DFT results

Sn at the Σ9 (114)[1-10] symmetric tilt grain boundary in fcc Ir, substituting for Ir 0.8 Å from the boundary plane, one solute atom per 1.25 nm² by DFT (r2SCAN) (remark: this method missed its lab check) -> segregation energy from a substitutional site in bulk Ir (negative if bound) -1.17 eV